Calculations on monoclinic H1 K1 S1 in P2_1/m, monoclinic (+1.2% isotropic strain within the (001) plane) with PBEsol+D3 yield a ΔE vs. the undeformed cell of 0.610 meV/atom and a ⟨σ_∥⟩ (tension positive) of 0.457 GPa.
Calculations on hexagonal Cs1 Li1 S1 in P-6m2, hexagonal (constrained to the CsLiSe lattice) with GGA-PBEsol yield an average nearest-neighbor distance ⟨d_NN⟩ of 2.926 Å and a mean distance d_avg of the 3 nearest atoms from the S site of 2.551 Å.
With r2SCAN+D3(BJ)+SOC, we obtain for monoclinic As1 Sb3 Sn2 Zn2 in C2, monoclinic a ΔE_f of -0.11 eV atom⁻¹.
With r²SCAN, we obtain for orthorhombic ordered Ga0.2In0.8N in Imm2, orthorhombic a lattice parameter a of 3.453 Å, a b of 17.36 Å, a lattice parameter c of 4.898 Å, a mass per unit volume of 6.775 g/cc, an average nearest-neighbor distance ⟨d_NN⟩ of 2.077 Å and a mean nearest-neighbour (NN) distance of nitrogen for a coordination number of 4 of 2.123 Å.
With HSE, we obtain for cubic Ba1 Mg1 Mo1 O6 Sr1 in F-43m, cubic an effective mass of electrons of 1.06 m₀.
With GGA-PBEsol, we obtain for B2 CoGa (+2% strain along [001], no Poisson relaxation) a wavenumber of the lowest-lying optical phonon at the Brillouin zone centre (negative if imaginary) of 230.9 cm-1.
With r²SCAN, we obtain for monoclinic O7 Sc2 Ti2 in C2/m, monoclinic a volume of 13.1 Å^3/atom.
Calculations on tetragonal Ag1 Ni2 Pd1 Ti8 in I4/mmm, tetragonal with BEEF-vdW yield a volume of 15.8 Å^3/atom.
With PET-OMat-S (machine-learned potential), we obtain for Zr3Ru2NiGa3 in P-62m a stiffness matrix element C44 of 73.60 GPa, a Poisson's ratio (Voigt–Reuss–Hill average) of 0.328, a longitudinal wave speed c_L in a polycrystal of 5.147 km/s, a polycrystalline shear wave velocity of 2.607 km/s and a Debye temperature from elastic constants of 340.2 K.
Calculations on wurtzite-derived BeSiN2 (P = 10 GPa) with DD-PBE0 yield a calculated lowest direct bandgap of 7.288 eV.
Calculations on tetragonal Ca2 S4 Se1 Zn3 in I-4m2, tetragonal with HSE yield an effective mass of electrons of 0.27 m₀.
Calculations on rhombohedral In1 Rh1 Te2 in R-3m, rhombohedral with GGA-PBEsol (remark: without LO-TO splitting) yield a highest optical phonon frequency at Γ of 192 cm-1.